DFT results

GGA-PBEsol predicts that ordered AlSb0.75P0.25 in P-43m has a direction-averaged hole mass m_h (harmonic mean) of 0.197 m_0. GGA-PBEsol predicts that a free-standing 2D crystal of SnNb3Se2S6 (+6% biaxial strain in its plane) has an electronic DOS in a window of about ±0.2 eV centered on the Fermi energy of 0.390 states/eV per atom, a strain energy E_s of 56.73 meV per atom and a mean in-plane stress (σ_xx + σ_yy)/2 (negative in compression) of 3.923 N/m.